{"compound": "gaseous SiMe4", "system": "name: tetramethylsilane", "method": "G0W0@ωB97X-D3(BJ)//ωB97X-D3(BJ)", "remark": "not checked against measurements", "binding energy of occupied level 6 (counted from the highest, with levels of like energy grouped) [eV]": 22.0, "binding energy of occupied level 7 (counted from the highest, with levels of like energy grouped) [eV]": 23.1}